Computed values

* overall reaction MoCl5(g) + (5/2) CH3OH(g) = Mo(s) + (5/2) HCHO(g) + 5 HCl(g): rev-vdW-DF2 (remark: this method missed its lab check, putting depositions too far uphill) electronic reaction energy 3.58 eV, reaction free energy with each gas at 1 bar (200 °C) 0.43 eV, reaction free energy with each gas at 1 bar (300 °C) -0.09 eV, reaction free energy with each gas at 1 bar (400 °C) -0.61 eV
* amorphous GaZnO_x (Ga/Zn = 2/1), O atom (bonded to 3 Ga; 2.56 Å from the defect) at interstitial H (charge -1; as H on metal; nearest metals Zn at 1.6 Å, Ga at 1.8 Å, Ga at 2.9 Å, Zn at 3.1 Å and Zn at 3.2 Å): HSE06 on r²SCAN geometries (remark: such values missed their lab check; a learned potential made the glass; usually not the lowest form at this charge) quadrupole coupling C_Q of ¹⁷O 5.99 MHz
* AlH3(ads) on NiAl(100) with Al termination: rev-vdW-DF2 (remark: this method missed its lab check on binding energies) harmonic free energy of adsorption at 10 Pa (200 °C) -1.60 eV, harmonic free energy of adsorption at 10 Pa (300 °C) -1.34 eV, harmonic free energy of adsorption at 10 Pa (400 °C) -1.08 eV
* GaSb (space group F-43m), recoiling Sb atom, bonded to 4 Ga, 144-atom cell at 0 K, kicked along [-0.2 -1 -0.57], 29° from pointing at a bonded neighbour, on a line that passes 1.3 Å from the Ga atom 2.3 Å ahead, one trajectory after a recoil of 14.3 eV: PBEsol on r²SCAN geometries (remark: not checked against measurements) potential energy over the perfect crystal's (at the trajectory's highest frame) 9.82 eV
* *HCOOH → *COOH + *H on CH2CHCH2*-precovered Ir(111), 2.9 CH2CHCH2* nm⁻², 1.03 nm² surface supercell: RPBE//rev-vdW-DF2 (remark: any barrier to entering the layer is left out) energy of the transition state relative to the gas-phase reactant 1.41 eV
* amorphous SiO2 with 4.1 OH/nm², band of the O-H stretch of OH bonded to Si (2 modes per cell) at the reacting site before the step O-H* + O-Ru(C5H5)* → (O)2Ru* + CpH (earlier: RuCp2 binds at O-H and loses Cp as CpH), 1.5 nm² supercell: DFT (PBEsol) (remark: such values missed their lab check in r2SCAN+rVV10; one small patch, and a learned potential made the glass) harmonic wavenumber (intensity-weighted mean) 3740 cm-1
* amorphous multicomponent oxide with In, Ga and Zn cations in a mole ratio of 5:1:3, O atom (bonded to 2 In and 2 Zn; 2.87 Å from the defect) at an O vacancy (charge +2; the missing O was bonded to 3 In and 1 Zn; nearest metals Zn at 2.2 Å, In at 2.4 Å, In at 2.5 Å, In at 2.6 Å and In at 3.0 Å): DFT (r2SCAN) (remark: such values missed their lab check; a learned potential made the glass; the sign means little, as η is near 1) quadrupole coupling C_Q of ¹⁷O 2.15 MHz, field-gradient asymmetry η 0.96
* RuO2 (space group P42/mnm), He trapped at a vacancy of O, He next to 3 Ru and 1 O, including the vacancy's formation, He taken from He gas, removed O referred to the pure element: r²SCAN+rVV10 on rescaled r²SCAN geometries (remark: not checked against measurements; run without spin, though r2SCAN would give the crystal moments; it has a very soft mode at the vacancy, so its vibrations are rough) solution energy (with zero-point energy from r2SCAN) 4.91 eV